First-principles data

Compound	System	Method	Remark	Result
InGaZnO4 with an amorphous structure	Ga atom (bonded to 5 O; 2.36 Å from the defect) at interstitial H (charge +1; as a hydroxyl; nearest metals Ga at 2.4 Å, Zn at 2.4 Å, Zn at 2.5 Å, Zn at 2.8 Å and Ga at 2.9 Å)	HSE06 on r2SCAN geometries	such values missed their lab check; a learned potential made the glass	C_Q(⁷¹Ga) 10.7 MHz
Ga2O3 with an amorphous structure	Ga atom (bonded to 4 O; 3.47 Å from the defect) at an O vacancy (charge 0; the missing O was bonded to 3 Ga; nearest metals Ga at 1.1 Å, Ga at 1.7 Å, Ga at 2.6 Å, Ga at 3.1 Å and Ga at 3.5 Å)	r2SCAN	such values missed their lab check; a learned potential made the glass	C_Q(⁷¹Ga) 23.3 MHz; η (EFG) 0.78
a-InGaO (In:Ga = 1:2)	Ga atom (bonded to 4 O; 3.63 Å from the defect) at an O vacancy (charge +2; the missing O was bonded to 2 In and 2 Ga; nearest metals In at 2.1 Å, Ga at 2.4 Å, Ga at 2.5 Å, In at 2.5 Å and Ga at 3.6 Å)	HSE06 on r2SCAN geometries	such values missed their lab check; a learned potential made the glass	C_Q(⁷¹Ga) -9.7 MHz
a-InGaZnO (In:Ga:Zn = 1:3:2)	Ga atom (bonded to 4 O at 1.83 to 1.86 Å) (the higher in coupling of 2 such), undefected host, quenched structure no. 2	HSE06 on r2SCAN geometries	such values missed their lab check; a learned potential made the glass	C_Q(⁷¹Ga) 20.3 MHz
a-InGaZnO (In:Ga:Zn = 4:2:3)	Ga atom (bonded to 4 O; 3.88 Å from the defect) at interstitial H (charge +1; as a hydroxyl; nearest metals Zn at 2.3 Å, Zn at 2.4 Å, Zn at 2.8 Å, In at 2.9 Å and Zn at 2.9 Å)	LAK on r2SCAN geometries	such values missed their lab check; a learned potential made the glass; the sign means little, as η is near 1	C_Q(⁷¹Ga) 10.3 MHz
a-InGaZnO (In:Ga:Zn = 4:1:1)	Ga atom (bonded to 4 O; 3.50 Å from the defect) at interstitial H (charge -1; as H on metal; nearest metals In at 1.9 Å, In at 2.1 Å, In at 2.9 Å, In at 3.0 Å and Zn at 3.4 Å)	r2SCAN	such values missed their lab check; a learned potential made the glass; usually not the lowest form at this charge	C_Q(⁷¹Ga) 12.3 MHz; η (EFG) 0.44
a-InGaO (In:Ga = 3:1)	Ga atom (neighbours O at 1.84, 1.95, 1.96 and 1.98 Å; H at 1.76 Å; nearest metal In at 2.95 Å; 1.76 Å from the defect) at an O vacancy holding one H (charge +1; as H on metal; the missing O was bonded to 1 In and 2 Ga; nearest metals Ga at 2.1 Å, In at 2.3 Å, Ga at 2.7 Å, Ga at 3.3 Å and In at 3.5 Å)	LAK on r2SCAN geometries	such values missed their lab check; a learned potential made the glass	C_Q(⁷¹Ga) 10.8 MHz; η (EFG) 0.36
a-InGaZnO (In:Ga:Zn = 2:1:1)	Ga atom (bonded to 4 O; 3.55 Å from the defect) at an O vacancy holding one H (charge +1; as H on metal; the missing O was bonded to 2 In and 1 Ga; nearest metals In at 2.1 Å, In at 2.1 Å, Ga at 2.8 Å, Zn at 3.7 Å and Ga at 3.9 Å)	LAK on r2SCAN geometries	such values missed their lab check; a learned potential made the glass; includes a lasting rearrangement of the glass	C_Q(⁷¹Ga) 14.1 MHz
amorphous In-Ga-Zn oxide (In:Ga:Zn = 2:2:1)	Ga atom (bonded to 4 O; 2.82 Å from the defect) at interstitial H (charge -1; as a hydroxyl; nearest metals Zn at 2.5 Å, Ga at 2.5 Å, In at 2.7 Å, Ga at 2.8 Å and Ga at 2.8 Å)	HSE06 on r2SCAN geometries	such values missed their lab check; a learned potential made the glass; metals trap two of the electrons, and in HSE06 such forms are almost never as stable as charge +1	C_Q(⁷¹Ga) 21.5 MHz
a-InGaZnO (In:Ga:Zn = 1:2:1)	Ga atom (bonded to 5 O; 2.33 Å from the defect) at an O vacancy holding one H (charge +1; as H on metal; the missing O was bonded to 3 Ga; nearest metals Ga at 1.9 Å, Ga at 2.3 Å, Ga at 2.3 Å, Zn at 2.5 Å and Ga at 3.4 Å)	r2SCAN	such values missed their lab check; a learned potential made the glass	C_Q(⁷¹Ga) -15.9 MHz; η (EFG) 0.83
a-GaZnO (Ga:Zn = 5:1)	Ga atom (bonded to 5 O; 3.60 Å from the defect) at an O vacancy (charge 0; the missing O was bonded to 3 Ga; nearest metals Ga at 1.4 Å, Ga at 1.5 Å, Ga at 2.1 Å, Ga at 3.2 Å and Ga at 3.3 Å)	LAK on r2SCAN geometries	such values missed their lab check; a learned potential made the glass	C_Q(⁷¹Ga) -9.9 MHz
a-GaZnO (Ga:Zn = 1:1)	Ga atom (bonded to 4 O; 3.71 Å from the defect) at an O vacancy holding two H (charge +2; as one H on metal and a hydroxyl; the missing O was bonded to 2 Ga and 2 Zn; nearest metals Ga at 1.8 Å, Zn at 2.6 Å, Zn at 2.9 Å, Ga at 3.0 Å and Zn at 3.1 Å)	r2SCAN	such values missed their lab check; a learned potential made the glass; the sign means little, as η is near 1	C_Q(⁷¹Ga) 11.7 MHz; η (EFG) 0.94
a-InGaZnO (In:Ga:Zn = 1:4:1)	Ga atom (bonded to 4 O; 3.60 Å from the defect) at an O vacancy (charge 0; the missing O was bonded to 3 Ga; nearest metals Ga at 1.4 Å, Ga at 1.6 Å, Ga at 2.1 Å, Ga at 2.8 Å and Ga at 3.4 Å)	r2SCAN	such values missed their lab check; a learned potential made the glass	C_Q(⁷¹Ga) -17.0 MHz; η (EFG) 0.63
a-InGaO (In:Ga = 2:1)	Ga atom (bonded to 4 O; 2.31 Å from the defect) at interstitial H (charge +1; as a hydroxyl; nearest metals Ga at 2.3 Å, Ga at 2.5 Å, In at 2.7 Å, In at 3.1 Å and In at 3.3 Å)	r2SCAN	such values missed their lab check; a learned potential made the glass; includes a lasting rearrangement of the glass	C_Q(⁷¹Ga) -19.3 MHz; η (EFG) 0.58
amorphous In-Ga-Zn oxide (In:Ga:Zn = 3:2:1)	Ga atom (bonded to 5 O and 1 H; to 6 O without the defect; 1.98 Å from the defect) at an O vacancy holding one H (charge -1; as H on metal; the missing O was bonded to 3 In and 1 Ga; nearest metals Ga at 2.0 Å, In at 2.3 Å, In at 2.3 Å, In at 2.8 Å and Zn at 3.5 Å)	r2SCAN	such values missed their lab check; a learned potential made the glass; it may ionize in a larger cell; metals trap two of the electrons, and in HSE06 such forms are almost never as stable as charge +1; includes a lasting rearrangement of the glass; the sign means little, as η is near 1	C_Q(⁷¹Ga) -11.8 MHz; η (EFG) 0.98
amorphous In-Ga oxide (In:Ga = 1:1)	Ga atom (bonded to 4 O at 1.83 to 1.90 Å) (the higher in coupling of 2 such), defect-free, quenched sample 3	LAK on r2SCAN geometries	such values missed their lab check; a learned potential made the glass	C_Q(⁷¹Ga) 17.4 MHz